First-principles data

PBE+D3(BJ) gives HfVS4 in P-3m1 a lattice parameter along the a axis of 3.440 Å and a c lattice constant of 11.16 Å.
DFT-PBEsol gives trigonal CsAu3O2 in P-3m1 a lattice parameter along the a axis of 5.906 Å and a c lattice constant of 5.025 Å.